Calculated properties

| compound | symmetry | functional | K0 [GPa] |
|---|---|---|---|
| monoclinic RuTi3O8 | P2/m, monoclinic | r2SCAN+U | 242 |
| orthorhombic Ni2FeMnB3 | Pnma, orthorhombic | r²SCAN | 232 |
| orthorhombic Fr2GeO3 | Cmce, orthorhombic | GGA-PBEsol | 24 |
| rhombohedral GaBiGe2Te6 | R3, rhombohedral | r2SCAN+rVV10 | 27 |
| rhombohedral AlSe | R3m, rhombohedral | r2SCAN+rVV10 | 31 |
| rhombohedral TaTi4N5 | R3m, rhombohedral | r²SCAN | 307 |
| Hf2TcB2 | P4/mbm | r²SCAN | 229 |
| hexagonal Mg3N2 | P6_3/mmc, hexagonal | r²SCAN | 117 |
| ScTi4N5 | I4/m | r²SCAN | 278 |
| rhombohedral Pt3MoSb12 | R-3, rhombohedral | r2SCAN+rVV10 | 95 |
| rhombohedral Ni4ZnO5 | R-3m, rhombohedral | r2SCAN+U | 209 |
| tetragonal In2TlRbSe4 | I422, tetragonal | r2SCAN+rVV10 | 29 |